Computed values

YLuPBiO8 [I-4m2]
functional: r2SCAN
density: 6.426 g/cm³
mean distance to the nearest neighbour: 1.842 Å
lattice constant a: 7.102 Å
lattice constant c: 6.473 Å
mean distance from the Bi site to its 4 nearest neighbours: 1.970 Å

Li2O [Fm-3m], +0.8% biaxial strain in the (110) plane
functional: r2SCAN
energy relative to the unstrained cell: 0.644 meV/atom
mean in-plane stress, positive in tension: 1.595 GPa

tetragonal MgMnO$_2$ [#123]
functional: HSE12s
remark: not the ground state
computed band gap: 2.31 eV

Rb2SO2F4 [I4/mmm]
functional: r2SCAN
lowest optical phonon at the zone centre (negative if imaginary): 85.74 cm⁻¹
mean electronic relative permittivity: 2.102
long-wavelength refractive index (mean over directions): 1.450
birefringence (extraordinary less ordinary index): 0.001